Computed values

Within r2SCAN+rVV10, the Pd3ScB(1 1 1) surface [Pm-3m, cubic] (remark: perhaps lowered by a distortion) is found to have a surface energy of 1.6 J m⁻².

Within DFT-r2SCAN, the AlOF(1 1 0) surface [P2_1/c, monoclinic] is found to have a surface energy of 0.9 J m⁻².

the SnIn3Br5(0 0 1) surface [P2_1/m, monoclinic] was studied in r2SCAN+rVV10, where its surface energy equals 0.1 J m⁻².

the NbZr11K2Te8(0 0 1) surface [Cmmm, orthorhombic] was studied in DFT-r2SCAN, where its surface energy equals 0.2 J m⁻².

the RhNb(1 0 0) surface [Pmma, orthorhombic] was studied in DFT-PBE, where its surface energy equals 2.1 J m⁻².

Within DFT-r2SCAN, the NiSrN(1 0 0) surface [P4_2/mmc, tetragonal] is found to have a surface energy of 1.3 J m⁻².

the AgPt5P(1 1 2) surface [P4/mmm, tetragonal] was studied in DFT-r2SCAN, where its surface energy equals 1.4 J m⁻².

the Ga3Tc2Zr3B(10-12) surface [P6_3/mcm, hexagonal] was studied in DFT-r2SCAN, where its surface energy equals 2.1 J m⁻².

The (10-11) surface of IrB2 [P63/mmc] was studied in r2SCAN+rVV10, where its surface energy equals 1.8 J m⁻².

Within DFT (LDA), the Pd4SrRb(3 1 1) surface [F-43m, cubic] is found to have a surface energy of 1.1 J m⁻².

the Pb2TlCl4F3(0 0 1) surface [C2/m, monoclinic] was studied in r2SCAN+rVV10, where its surface energy equals 0.1 J m⁻².

Within r2SCAN+rVV10, the IrBaP(1 1 0) surface [P2_13, cubic] is found to have a surface energy of 1.1 J m⁻².

the 4H-SnS2(10-11) surface [P6_3mc, hexagonal] was studied in r2SCAN+rVV10, where its surface energy equals 0.6 J m⁻².

Within DFT-PBE, the Ru4LaCsGe4(0 0 1) surface [P4/mmm, tetragonal] (another cut) is found to have a surface energy of 0.4 J m⁻².

Within r2SCAN+rVV10, the CaCsP(0001) surface [P6_3/mmc, hexagonal] (remark: may be polar) is found to have a surface energy of 0.4 J m⁻².

Within DFT-r2SCAN, the AlLaSi3(1 0 3) surface [I4mm, tetragonal] is found to have a surface energy of 0.8 J m⁻².